Calculated properties

Compound  Symmetry  Functional  Other spins edge below the valence band top [eV]  Other spins edge above the conduction band bottom [eV]
K3Np2PuS6  C2/m  r2SCAN+rVV10  2.12  0.64
MnWO3  R-3  r2SCAN+U  0.97  0.92
K4NiBr6  R-3c  r2SCAN+U+rVV10  0.20  1.62
Na3V(SO4)3  P-1  r2SCAN+U  1.48  1.26
Ca2CrO3(PO4)  Cm  r2SCAN+U  1.57  0.88
RbScVCl6  P-31c  r2SCAN+U+rVV10  2.40  0.00
CrV5(PO4)6  P1  r2SCAN+U  0.06  0.08
Na2LiVBr6  R3  r2SCAN+U+rVV10  0.29  1.29
K2FeCl2F2  C2/m  r2SCAN+U  0.89  0.37
Y2NiMnO6  P21/c  r2SCAN+U  0.42  0.82
LiCd2MoF8  Cmmm  r2SCAN+U  2.31  0.15
CeBS3  Pna21  r2SCAN  1.07  0.62
RbKPaCl6  P-31c  r2SCAN+rVV10  3.17  0.34
TlInPaCl6  P-31c  r2SCAN+rVV10  1.74  0.34
C14H22CoN4O12  P-1  r2SCAN+rVV10  0.42  0.07
FeTi3V2(PO4)6  R3  r2SCAN+U  0.36  0.13